DFT results

We ran HSE06 on the (001) surface plane of orthorhombic perovskite ScVO3 (top layer 2 O, then O, from the bulk band edges) and found that its IP is 5.3 eV.
When Si on V's site in LaV2O6(IO3) (Pbcm) (site 4c at 0.47 0.25 0) is calculated with r2SCAN with HSE06 band edges (remark: further charges may be stable), the 0–0 transition energy for electron capture starting from charge state 0 is 2.56 eV, the relaxation energy for electron capture in charge state 0 is 0.89 eV, the ⟨ħω⟩ (e⁻ capture, initial q = 0) is 62 meV, the Huang–Rhys factor S (lower bound, electron capture, q = 0) is 14.4, the classical barrier for electron capture by multiphonon emission at a center of charge 0 is 0.78 eV and the PL peak position for radiative electron capture by the 0 charge state is 1.67 eV.
When the (110) surface plane of Cu3 S4 Sb1 (Pmn2_1, No. 31) (top layer CuS, then S) is calculated with r2SCAN, the half the trace of the surface stress tensor (tensile positive) is -0.4 N/m.
When the (201) surface plane of K2SnBr6 (potassium hexabromostannate(IV)) (P4/mnc, No. 128) (top layer half a plane of Br, then half a plane of Br, half a plane of K2Br2, half a plane of Br, Sn, half a plane of Br and K2Br2) is calculated with r2SCAN+rVV10, the surface energy γ is 0.2 J/m².
When a random alloy of Mg0.625Cu0.375O (Fm-3m) is calculated with r2SCAN (remark: The cell didn't keep the structure that is given, since it was strained by 5%, so its values are those of a distorted form), the site-averaged size of the atomic-sphere spin moment on copper is 0.65 μB and the site-averaged size of the atomic-sphere spin moment on oxygen is 0.07 μB.
We ran HSE06 on the (100) surface plane of perovskite potassium trifluoronickelate (Pm-3m, No. 221) (top layer NiF2, then KF, from the bulk band edges) and found that its IP is 7.9 eV.
When the (20-1) surface plane of Rh1 Si2 Y2 (C2/m, No. 12) (top layer Y, then YSi) is calculated with r2SCAN, the surface energy γ is 1.1 J/m².
We ran r2SCAN+rVV10 on C18H12F4MnN2O6 (P-1, No. 2) and found that its energy per unit area required to peel a layer from the bulk is 15.6 meV Å⁻², its exfoliation energy is 49 meV/atom, its monolayer IP is 4.38 eV and its monolayer electron affinity is 3.57 eV.
We ran r2SCAN on a neutral Mg vacancy in Mg1 Se8 Zn7 (F-43m, No. 216) (in the magnesium-rich limit) and found that its formation energy before geometry optimization is 5.24 eV.
We ran HSE06 on the (11-1) surface of La2Ti3O9 (C2/m) (ending in half a plane of O over LaTi2O2, 4 O and La2Ti2O2, from the bulk band edges) and found that its E_vac − E_CBM is 4.0 eV.
When a configurationally random alloy of Fe3B0.75C0.25 (Pnma, No. 62) is calculated with r2SCAN, the mixing energy is 5.8 meV/atom, the regular-solution interaction parameter is 0.123 eV per shared site, the net magnetic spin moment μ_spin is 1.80 μB/atom, the density ρ is 7.52 g cm⁻³ and the unit-cell volume increase over the Vegard value is -0.1 %.
We ran HSE06 on interstitial H in LaAs2 (P21/c) and found that its (+1/0) CTL above the VBM is 0.39 eV and its (+1/0) CTL below the CBM is 0.01 eV.
We ran r2SCAN with HSE06 band edges on Sn-site Al in Cu2 Hg1 S1 Se3 Sn1 (Cm, No. 8) (Δμ at the growth limit of lowest defect ΔHf) and found that its defect formation energy ΔHD,q (q = 0, EF = EV) is 1.01 eV and its defect formation energy ΔHD,q (q = -1, EF = EV) is 1.08 eV.
We ran HSE06 on B-site Si in B14 Ca1 Mg1 (Imma, No. 74) (8h position, fractional coordinates 0, 0.14, 0.38) and found that its (+1/0) CTL above the VBM is 1.74 eV and its (+1/0) CTL below the CBM is 0.03 eV.
We ran r2SCAN+rVV10 on the (013) surface plane of Ba4 S1 Se2 Te1 (Imma, No. 74) (top layer half a plane of Ba, then Te2SeS, from the bulk band edges) and found that its E_vac − E_CBM is 1.9 eV.
When Y-site Mg in Rb1 S2 Y1 (R-3m, No. 166) is calculated with r2SCAN+rVV10 with HSE06 band edges, the number of unpaired electrons in the +1 charge state is 0.00, the number of unpaired electrons in the 0 charge state is 1 and the number of unpaired electrons in the -1 charge state is 0.00.
When the (100) surface of Y5Al4 (C2/m) (ending in Y over Al) is calculated with r2SCAN, the half the trace of the surface stress tensor (tensile positive) is 0.8 N/m.
When the (100) surface of Fe3NiAl4 (P4/mmm) (ending in Fe3Ni over 4 Al) is calculated with r2SCAN, the vacuum work function is 4.0 eV.
We ran HSE06 on F on O's site in Mg2GeO4 (Pnma) (site 8d at 0.16 0.52 0.27) (remark: further charges may be stable) and found that its (+1/-1) CTL above the VBM is 4.25 eV and its (+1/-1) CTL below the CBM is 1.22 eV.
We ran DD-RSH-CAM on an Ag vacancy in Ag1 In1 Mg2 Se4 (I-42m, No. 121) (remark: further charges may be stable) and found that its (+1/-1) CTL above the VBM is 0.63 eV and its (+1/-1) CTL below the CBM is 2.25 eV.
When a configurationally random alloy of Sb1.5Bi0.5Se3 (Pnma, No. 62) is calculated with r2SCAN+rVV10, the heat of formation is -0.3 eV/atom.
When the (10-12) surface plane of Sc2O2S (scandium oxysulphide) (P6_3/mmc, No. 194) (top layer Sc, then O, from the bulk band edges) is calculated with HSE06, the IP is 4.6 eV.
When an As vacancy in As1 Sb1 Se3 (Pnma, No. 62) is calculated with r2SCAN+rVV10 with HSE06 band edges, the (+1/-3) CTL above the VBM is 0.40 eV and the (+1/-3) CTL below the CBM is 0.54 eV.
We ran r2SCAN on a neutral Cu vacancy in Cu4 Ge2 Zr3 (P-62m, No. 189) (under Cu-rich growth conditions, 1a site at x = 0, y = 0, z = 0) and found that its defect formation energy is 1.1 eV.